| crystal | case | theory | net magnetic moment μ [μB/atom] |
|---|---|---|---|
| cobalt dioxide | freestanding sheet, uniaxial strain ε_yy = +1.6%, y in-plane and ⊥ shortest lattice vector | PBEsol | 0.33 |